DFT results

With DFT (r2SCAN), we obtain for Sr6CoRuSi (P-1, No. 2) a largest atomic moment of 1.64 μB, a magnetisation of 0.00 T, a size of the spin polarisation at Fermi level of 0.00 % and a lead of parallel spins over the best other order of -18 meV per magnetic atom.
Calculations on ScFe (Pm-3m, No. 221) with DFT (r2SCAN) yield a largest atomic moment of 2.68 μB, a magnetisation of 0.51 T and a size of the spin polarisation at Fermi level of 64 %.
With r2SCAN+rVV10, we obtain for VNi3P3 (C2/m, No. 12) a largest atomic moment of 0.69 μB, a magnetisation of 0.00 T, a size of the spin polarisation at Fermi level of 0.00 % and a lead of parallel spins over the best other order of -13 meV per magnetic atom.
Calculations on Mg8VO9 (P-3m1, No. 164) with DFT (r2SCAN) yield a largest atomic moment of 2.09 μB, a magnetisation of 0.00 T and a lead of parallel spins over the best other order of -375 meV per magnetic atom.
Calculations on BaCo2AsP (I4mm, No. 107) with DFT (r2SCAN) (remark: the magnetic order is undecided) yield a largest atomic moment of 0.59 μB, a magnetisation of 0.14 T, a size of the spin polarisation at Fermi level of 42 % and a lead of parallel spins over the best other order of 2 meV per magnetic atom.
Calculations on Ba3Mn4Zn4As4Te5 (P-4m2, No. 115) with DFT (r2SCAN) yield a largest atomic moment of 3.98 μB, a magnetisation of 0.00 T and a lead of parallel spins over the best other order of -422 meV per magnetic atom.
With DFT (r2SCAN), we obtain for Cu3ZnO4 (P-1) a largest atomic moment of 0.60 μB, a magnetisation of 0.00 T and a lead of parallel spins over the best other order of -51 meV per magnetic atom.
Calculations on MnPdGe2 (Pmn21, No. 31) with DFT (r2SCAN) yield a largest atomic moment of 3.27 μB, a magnetisation of 0.54 T, a size of the spin polarisation at Fermi level of 29 % and a lead of parallel spins over the best other order of 11 meV per magnetic atom.
Calculations on Mn2FeOsO6 (R3, No. 146) with r2SCAN+U yield a largest atomic moment of 4.02 μB, a magnetisation of 0.21 T and a lead of parallel spins over the best other order of -242.4 meV per magnetic atom.
Calculations on MoMn3As3 (C2/m, No. 12) with r2SCAN+rVV10 (remark: the magnetic order is undecided) yield a largest atomic moment of 3.82 μB, a magnetisation of 0.04 T, a size of the spin polarisation at Fermi level of 6 % and a lead of parallel spins over the best other order of -80 meV per magnetic atom.
Calculations on NaVO(AsO4) (P21/c, No. 14) with r2SCAN+U yield a largest atomic moment of 0.73 μB, a magnetisation of 0.00 T and a lead of parallel spins over the best other order of -2 meV per magnetic atom.
Calculations on ZnFe2S4 (Ama2, No. 40) with hybrid DFT (HSE06) yield a largest atomic moment of 3.76 μB, a magnetisation of 0.00 T and a lead of parallel spins over the best other order of -284 meV per magnetic atom.
With r2SCAN+U, we obtain for Cu6ThO8 (Fm-3m) a largest atomic moment of 0.62 μB, a magnetisation of 0.00 T and a lead of parallel spins over the best other order of -54 meV per magnetic atom.
With r2SCAN+rVV10, we obtain for Pb2Au4O8(O2) (P2/c, No. 13) a largest atomic moment of 0.55 μB, a magnetisation of 0.00 T and a lead of parallel spins over the best other order of -19 meV per magnetic atom.
Calculations on La2FeGe4 (Amm2, No. 38) with DFT (r2SCAN) yield a largest atomic moment of 2.45 μB, a magnetisation of 0.00 T, a size of the spin polarisation at Fermi level of 0.00 % and a lead of parallel spins over the best other order of -42 meV per magnetic atom.
With DFT (r2SCAN), we obtain for CaLa2IrO6 (P21/c, No. 14) (remark: the magnetic order is undecided) a largest atomic moment of 0.49 μB, a magnetisation of 0.08 T and a lead of parallel spins over the best other order of 1 meV per magnetic atom.